## Cu$_{3}$Nb$_{2}$O$_{8}$ [P$\bar{1}$], B atom occupying a Cu lattice site (site 1 of 2), 1 in every 6 substituted
r2SCAN results
remark: not the ground state
net spin moment of the cell: 4 μB
largest spin moment on one atom: 0.662 μB

## AgCo4MnTe8 (silver cobalt manganese telluride) [F-43m, no. 216]
MACE-MPA-0 (machine-learned potential) results
Poisson's ratio (Hill average): 0.327
longitudinal speed of sound in a polycrystal: 3.449 km/s
transverse speed of sound in a polycrystal: 1.748 km/s
elastic Debye temperature: 203.9 K

## (10-10)-oriented intermetallic La2CrAl3 surface [P6_3/mmc, no. 194], thickness t = 4.9 Å
PBEsol+SOC results
density of states within about 0.2 eV of the Fermi level: 0.831 states/eV per atom
largest spin moment on one atom: 3.164 μB
largest orbital moment on one atom, in size: 0.032 μB

## intermetallic ZrAu [P4/mmm, no. 123]
HISS results
density of states within about 0.4 eV of the Fermi level: 0.849 states/eV per atom

## K2AuAsS4 [P2_1/m, no. 11], neutral vacancy on the K sublattice (VK) (6-fold site), 32-atom supercell, elemental reference states
PBEsol results
formation energy: 3.38 eV

## Sc5S6 (scandium sulfide) [C2/m, no. 12], (010) facet, thickness t = 16.3 Å
r2SCAN results
work function: 3.33 eV

## TaMoS4 [Pmma]
HSEsol results
density of states within about 0.4 eV of the Fermi level: 0.296 states/eV per atom

## Sc3S2 (scandium sulfide) [R-3m, no. 166]
r2SCAN results
density of states within about 0.4 eV of the Fermi level: 0.756 states/eV per atom

## intermetallic Sc3Ru2Au [P4/mmm, no. 123]
r2SCAN results
lattice constant a: 3.267 Å
lattice constant c: 9.673 Å
density: 8.588 g/cm³
mean distance to the nearest neighbour: 2.772 Å
shortest distance between two atoms: 2.724 Å

## MgY3N (magnesium yttrium nitride) [Pm-3m, no. 221], neutral vacancy on the N sublattice (VN), 40-atom supercell, elemental reference states
r2SCAN results
formation energy: 4.27 eV

## Pd4Se [P-421c]
r2SCAN results
volume: 15.9 Å³/atom

## Sr2Pd6BSi [R-3m], La substituting for Sr, 1 in 8
SOGGA results
substitution energy: -0.79 eV

## UPdSn [P63/mmc], (10-10) surface, 12.8 Å film
PBEsol+D3(BJ) results
net magnetic moment: 0.92 μB/atom

## DyNi2P2 [I4/mmm]
rev-vdW-DF2+U+SOC results
density of states within about 0.2 eV of the Fermi level: 0.301 states/eV per atom
largest spin moment on one atom: 4.875 μB
largest orbital moment on one atom, in size: 2.184 μB

## (110)-oriented intermetallic CaLaZn surface [I4mm, no. 107], thickness t = 7.6 Å
HSE06 results
density of states within about 0.2 eV of the Fermi level: 0.645 states/eV per atom

## ordered Hf0.5Ti0.5Al2 [F-43m, no. 216], Pb-for-Al substitution (PbAl), 1/32 substitution
r2SCAN results
lattice constant a: 7.375 Å
mean distance from the doped site to its 6 nearest neighbours: 2.721 Å
change in volume per atom: 1.346 %

## BaEuTi2O5 (barium europium titanium oxide) [I4mm, no. 107]
MACE-MPA-0 (machine-learned potential) results
formation energy: -2.99 eV/atom

## Mg2Al2Se3Te2 [P-3m1], sheet, 2 layers
HSE06+D3 results
electron affinity: 2.96 eV

## intermetallic Ti4MoIr3 [I4/mmm, no. 139], neutral vacancy on the Ti sublattice (VTi), 32-site supercell
PBEsol results
density of states within about 0.4 eV of the Fermi level: 0.454 states/eV per atom

## Pb3Sn2HgSe6 [P-1], Al substituting for Pb (site 2 of 2), 1 in 9
HSE06 results
density of states within about 0.4 eV of the Fermi level: 0.141 states/eV per atom

## tin(II) bromide (SnBr2) [P6_3/m, no. 176], (10-10) facet, thickness t = 14.3 Å
r2SCAN results
ionization energy: 6.38 eV

## FePd6Zn5 [C2/m], (100) surface, 19.6 Å film
optB88-vdW results
net magnetic moment: 0.28 μB/atom

## intermetallic TaNbCo [Fmmm, no. 69]
PBEsol results
remark: without LO-TO splitting
highest zone-center phonon frequency: 327 cm-1

## strontium peroxide (SrO2) [Immm, no. 71], (100) facet, thickness t = 18.9 Å
PBEsol results
electron affinity: 1.63 eV